| formula | space group | theory | density ρ [g/cm^3] | E_hull (compound itself excluded from the hull) [meV per atom] | E_coh per atom [eV atom⁻¹] | DOS at EF [per eV per atom] |
|---|---|---|---|---|---|---|
| FeMn6N2Sn | #225 | DFT (r2SCAN) | 7.03 | 58 | 3.95 | 0.41 |